crystal  symmetry  theory  largest atomic moment [μB]  magnetisation [T]  size of the spin polarisation at Fermi level [%]
NiSe4  P1  r2SCAN+rVV10  1.17  0.00  8